gaseous SnH2(thf), name: dihydrido(tetrahydrofuran)tin; G0W0@ωB97X-D3(BJ)//ωB97X-D3(BJ); negative of the energy of occupied level 1 relative to vacuum, counted from the highest, degenerate levels grouped 7.7 eV
gaseous SiF3(OtBu), name: (tert-butoxy)trifluorosilane; G0W0@ωB97X-D3(BJ)//ωB97X-D3(BJ); negative of the energy of occupied level 1 relative to vacuum, counted from the highest, degenerate levels grouped 11.6 eV; negative of the energy of occupied level 2 relative to vacuum, counted from the highest, degenerate levels grouped 11.9 eV; negative of the energy of occupied level 3 relative to vacuum, counted from the highest, degenerate levels grouped 13.4 eV; negative of the energy of occupied level 4 relative to vacuum, counted from the highest, degenerate levels grouped 13.7 eV; negative of the energy of occupied level 5 relative to vacuum, counted from the highest, degenerate levels grouped 14.1 eV; negative of the energy of occupied level 6 relative to vacuum, counted from the highest, degenerate levels grouped 14.7 eV
gaseous BH2(OMe), name: methoxyborane; G0W0@ωB97X-D3(BJ)//ωB97X-D3(BJ); negative of the energy of occupied level 1 relative to vacuum, counted from the highest, degenerate levels grouped 11.7 eV; negative of the energy of occupied level 2 relative to vacuum, counted from the highest, degenerate levels grouped 12.3 eV; negative of the energy of occupied level 3 relative to vacuum, counted from the highest, degenerate levels grouped 13.3 eV; negative of the energy of occupied level 4 relative to vacuum, counted from the highest, degenerate levels grouped 15.3 eV; negative of the energy of occupied level 5 relative to vacuum, counted from the highest, degenerate levels grouped 16.3 eV; negative of the energy of occupied level 6 relative to vacuum, counted from the highest, degenerate levels grouped 16.5 eV
gaseous AlHEt2, name: diethylhydridoaluminium; G0W0@ωB97X-D3(BJ)//ωB97X-D3(BJ); negative of the energy of occupied level 1 relative to vacuum, counted from the highest, degenerate levels grouped 9.6 eV
gaseous SnH2(OMe), name: dihydrido(methoxo)tin; G0W0@ωB97X-D3(BJ)//ωB97X-D3(BJ) (remark: not checked against measurements); negative of the energy of occupied level 1 relative to vacuum, counted from the highest, degenerate levels grouped 8.4 eV; negative of the energy of occupied level 2 relative to vacuum, counted from the highest, degenerate levels grouped 10.3 eV; negative of the energy of occupied level 3 relative to vacuum, counted from the highest, degenerate levels grouped 10.7 eV; negative of the energy of occupied level 4 relative to vacuum, counted from the highest, degenerate levels grouped 11.1 eV; negative of the energy of occupied level 5 relative to vacuum, counted from the highest, degenerate levels grouped 11.7 eV; negative of the energy of occupied level 6 relative to vacuum, counted from the highest, degenerate levels grouped 12.2 eV
gaseous CaI, name: calcium monoiodide; G0W0@ωB97X-D3(BJ)//ωB97X-D3(BJ) (remark: not checked against measurements); negative of the energy of occupied level 1 relative to vacuum, counted from the highest, degenerate levels grouped 6.2 eV; negative of the energy of occupied level 2 relative to vacuum, counted from the highest, degenerate levels grouped 9.2 eV; negative of the energy of occupied level 3 relative to vacuum, counted from the highest, degenerate levels grouped 10.0 eV; negative of the energy of occupied level 4 relative to vacuum, counted from the highest, degenerate levels grouped 19.7 eV
gaseous InCp3, name: tris(cyclopentadienyl)indium; G0W0@ωB97X-D3(BJ)//ωB97X-D3(BJ); negative of the energy of occupied level 1 relative to vacuum, counted from the highest, degenerate levels grouped 8.1 eV
gaseous Pt(OH), name: hydroxoplatinum; G0W0@ωB97X-D3(BJ)//ωB97X-D3(BJ) (remark: not checked against measurements); negative of the energy of occupied level 1 relative to vacuum, counted from the highest, degenerate levels grouped 8.8 eV; negative of the energy of occupied level 2 relative to vacuum, counted from the highest, degenerate levels grouped 9.2 eV; negative of the energy of occupied level 3 relative to vacuum, counted from the highest, degenerate levels grouped 9.4 eV; negative of the energy of occupied level 4 relative to vacuum, counted from the highest, degenerate levels grouped 9.8 eV; negative of the energy of occupied level 5 relative to vacuum, counted from the highest, degenerate levels grouped 10.0 eV; negative of the energy of occupied level 6 relative to vacuum, counted from the highest, degenerate levels grouped 11.8 eV
gaseous AlCl2(OPh), name: dichloro(phenoxo)aluminium; G0W0@ωB97X-D3(BJ)//ωB97X-D3(BJ); negative of the energy of occupied level 1 relative to vacuum, counted from the highest, degenerate levels grouped 8.7 eV
gaseous NbH5, name: niobium pentahydride; G0W0@ωB97X-D3(BJ)//ωB97X-D3(BJ) (remark: not checked against measurements); negative of the energy of occupied level 1 relative to vacuum, counted from the highest, degenerate levels grouped 11.3 eV; negative of the energy of occupied level 2 relative to vacuum, counted from the highest, degenerate levels grouped 11.5 eV; negative of the energy of occupied level 3 relative to vacuum, counted from the highest, degenerate levels grouped 11.5 eV; negative of the energy of occupied level 4 relative to vacuum, counted from the highest, degenerate levels grouped 12.8 eV
gaseous BH(OMe), name: hydrido(methoxo)boron; G0W0@ωB97X-D3(BJ)//ωB97X-D3(BJ) (remark: not checked against measurements); negative of the energy of occupied level 1 relative to vacuum, counted from the highest, degenerate levels grouped 8.1 eV; negative of the energy of occupied level 2 relative to vacuum, counted from the highest, degenerate levels grouped 12.6 eV; negative of the energy of occupied level 3 relative to vacuum, counted from the highest, degenerate levels grouped 13.1 eV; negative of the energy of occupied level 4 relative to vacuum, counted from the highest, degenerate levels grouped 13.4 eV; negative of the energy of occupied level 5 relative to vacuum, counted from the highest, degenerate levels grouped 14.1 eV; negative of the energy of occupied level 6 relative to vacuum, counted from the highest, degenerate levels grouped 14.7 eV
gaseous CuHCl, name: chlorohydridocopper; G0W0@ωB97X-D3(BJ)//ωB97X-D3(BJ) (remark: not checked against measurements); negative of the energy of occupied level 1 relative to vacuum, counted from the highest, degenerate levels grouped 11.1 eV; negative of the energy of occupied level 2 relative to vacuum, counted from the highest, degenerate levels grouped 11.7 eV; negative of the energy of occupied level 3 relative to vacuum, counted from the highest, degenerate levels grouped 12.0 eV; negative of the energy of occupied level 4 relative to vacuum, counted from the highest, degenerate levels grouped 12.7 eV; negative of the energy of occupied level 5 relative to vacuum, counted from the highest, degenerate levels grouped 13.9 eV; negative of the energy of occupied level 6 relative to vacuum, counted from the highest, degenerate levels grouped 14.3 eV
gaseous SiH2Me, name: dihydrido(methyl)silicon; G0W0@ωB97X-D3(BJ)//ωB97X-D3(BJ) (remark: not checked against measurements); negative of the energy of occupied level 1 relative to vacuum, counted from the highest, degenerate levels grouped 8.4 eV; negative of the energy of occupied level 2 relative to vacuum, counted from the highest, degenerate levels grouped 12.0 eV; negative of the energy of occupied level 3 relative to vacuum, counted from the highest, degenerate levels grouped 12.4 eV; negative of the energy of occupied level 4 relative to vacuum, counted from the highest, degenerate levels grouped 14.7 eV; negative of the energy of occupied level 5 relative to vacuum, counted from the highest, degenerate levels grouped 16.7 eV; negative of the energy of occupied level 6 relative to vacuum, counted from the highest, degenerate levels grouped 17.4 eV
gaseous BH(tBu)2, name: bis(tert-butyl)borane; G0W0@ωB97X-D3(BJ)//ωB97X-D3(BJ); negative of the energy of occupied level 1 relative to vacuum, counted from the highest, degenerate levels grouped 9.9 eV; negative of the energy of occupied level 2 relative to vacuum, counted from the highest, degenerate levels grouped 10.6 eV; negative of the energy of occupied level 3 relative to vacuum, counted from the highest, degenerate levels grouped 11.6 eV; negative of the energy of occupied level 4 relative to vacuum, counted from the highest, degenerate levels grouped 11.9 eV; negative of the energy of occupied level 5 relative to vacuum, counted from the highest, degenerate levels grouped 13.1 eV; negative of the energy of occupied level 6 relative to vacuum, counted from the highest, degenerate levels grouped 13.4 eV
gaseous Ag(dmae), name: (2-dimethylaminoethoxo)silver; G0W0@ωB97X-D3(BJ)//ωB97X-D3(BJ) (remark: not checked against measurements); negative of the energy of occupied level 1 relative to vacuum, counted from the highest, degenerate levels grouped 7.7 eV; negative of the energy of occupied level 2 relative to vacuum, counted from the highest, degenerate levels grouped 9.3 eV; negative of the energy of occupied level 3 relative to vacuum, counted from the highest, degenerate levels grouped 11.1 eV; negative of the energy of occupied level 4 relative to vacuum, counted from the highest, degenerate levels grouped 11.7 eV; negative of the energy of occupied level 5 relative to vacuum, counted from the highest, degenerate levels grouped 12.0 eV; negative of the energy of occupied level 6 relative to vacuum, counted from the highest, degenerate levels grouped 12.3 eV
gaseous InF3(CO), name: carbonyltrifluoroindium; G0W0@ωB97X-D3(BJ)//ωB97X-D3(BJ); negative of the energy of occupied level 1 relative to vacuum, counted from the highest, degenerate levels grouped 13.8 eV
gaseous AlCl2(OiPr), name: dichloro(isopropoxo)aluminium; G0W0@ωB97X-D3(BJ)//ωB97X-D3(BJ); negative of the energy of occupied level 1 relative to vacuum, counted from the highest, degenerate levels grouped 11.1 eV
gaseous CoF2(NH2), name: amidodifluorocobalt; G0W0@ωB97X-D3(BJ)//ωB97X-D3(BJ) (remark: not checked against measurements); negative of the energy of occupied level 1 relative to vacuum, counted from the highest, degenerate levels grouped 10.9 eV; negative of the energy of occupied level 2 relative to vacuum, counted from the highest, degenerate levels grouped 11.4 eV; negative of the energy of occupied level 3 relative to vacuum, counted from the highest, degenerate levels grouped 11.7 eV; negative of the energy of occupied level 4 relative to vacuum, counted from the highest, degenerate levels grouped 12.1 eV; negative of the energy of occupied level 5 relative to vacuum, counted from the highest, degenerate levels grouped 12.9 eV; negative of the energy of occupied level 6 relative to vacuum, counted from the highest, degenerate levels grouped 13.5 eV
gaseous SiCl2(NH2), name: amidodichlorosilicon; G0W0@ωB97X-D3(BJ)//ωB97X-D3(BJ) (remark: not checked against measurements); negative of the energy of occupied level 1 relative to vacuum, counted from the highest, degenerate levels grouped 8.5 eV; negative of the energy of occupied level 2 relative to vacuum, counted from the highest, degenerate levels grouped 11.0 eV; negative of the energy of occupied level 3 relative to vacuum, counted from the highest, degenerate levels grouped 11.4 eV; negative of the energy of occupied level 4 relative to vacuum, counted from the highest, degenerate levels grouped 12.0 eV; negative of the energy of occupied level 5 relative to vacuum, counted from the highest, degenerate levels grouped 12.4 eV; negative of the energy of occupied level 6 relative to vacuum, counted from the highest, degenerate levels grouped 12.6 eV
gaseous MoCl3(OMe), name: trichloro(methoxo)molybdenum; G0W0@ωB97X-D3(BJ)//ωB97X-D3(BJ) (remark: not checked against measurements); negative of the energy of occupied level 1 relative to vacuum, counted from the highest, degenerate levels grouped 8.7 eV; negative of the energy of occupied level 2 relative to vacuum, counted from the highest, degenerate levels grouped 11.3 eV; negative of the energy of occupied level 3 relative to vacuum, counted from the highest, degenerate levels grouped 11.6 eV; negative of the energy of occupied level 4 relative to vacuum, counted from the highest, degenerate levels grouped 11.7 eV; negative of the energy of occupied level 5 relative to vacuum, counted from the highest, degenerate levels grouped 11.9 eV; negative of the energy of occupied level 6 relative to vacuum, counted from the highest, degenerate levels grouped 12.0 eV
gaseous VOCl2, name: dichlorooxovanadium; G0W0@ωB97X-D3(BJ)//ωB97X-D3(BJ) (remark: not checked against measurements); negative of the energy of occupied level 1 relative to vacuum, counted from the highest, degenerate levels grouped 10.8 eV; negative of the energy of occupied level 2 relative to vacuum, counted from the highest, degenerate levels grouped 12.1 eV; negative of the energy of occupied level 3 relative to vacuum, counted from the highest, degenerate levels grouped 12.5 eV; negative of the energy of occupied level 4 relative to vacuum, counted from the highest, degenerate levels grouped 12.6 eV; negative of the energy of occupied level 5 relative to vacuum, counted from the highest, degenerate levels grouped 12.6 eV; negative of the energy of occupied level 6 relative to vacuum, counted from the highest, degenerate levels grouped 13.1 eV